Simulation summary

Calculations on Sc0.8Ga0.2O1.5 on top of gallium nitride with dielectric-dependent PBE0 (remark: a learned potential made the glass) yield a calculated insulator gap of 5.776 eV.

With dielectric-dependent PBE0, we obtain for Y0.9Ge0.1O1.55 on top of SiGe3 (remark: a learned potential made the glass; this method failed its lab check) a calculated insulator gap of 5.667 eV.